Computed values

| Crystal | Case | Method | Remark | Segregation energy from the same defect in bulk MoSi2 (negative if bound) [eV] |
|---|---|---|---|---|
| diffusion of the interstitial F along the coincidence interface of tetragonal MoSi2(110) with Si-terminated 3C-SiC(111) | 4:9 supercell match, relative rotation 0.1°, with the strain (-2% and -2.3%) applied to SiC | GGA-PBEsol | the same calculation in r2SCAN missed its lab check; an idealized interface | -4.46 |
| diffusion of the interstitial C along the coincidence interface of tetragonal MoSi2(110) with β-Si3N4(0001) | 3:1 supercell match, relative rotation 29.9°, with the strain (3.1% and 2.8%) applied to Si$_3$N$_4$ | RPBE | the same calculation in r2SCAN missed its lab check; an idealized interface | -4.38 |